First-principles data

crystal, case, method, remark, "core-level Ru 3d5/2 binding energy (from the Fermi level, calibrated to one measured line) [eV]", core-level Ru 3d5/2 binding-energy shift (relative to the substrate's own line) [eV], initial-state part of the Ru 3d5/2 shift (relative to the substrate's own line) [eV], final-state (screening) part of the Ru 3d5/2 shift (relative to the substrate's own line) [eV]
"Ru(0001)-p(2×2)-O (θ = 1/4, hcp sites)", "surface Ru atom (bonded to H, O and 9 Ru; 1.1 Å below the adsorbate-free surface's top heavy atom; one of 2 alike) beside reacted AlH3(NMe3) (split into C3H11AlN (on O and Ru) and H (on Ru)), θ = 0.99 nm⁻²", r2SCAN ΔSCF on r2SCAN+rVV10 geometries, "its lab check passed, but had no case like this; other products may be lower", 279.98, -0.02, 0.07, -0.09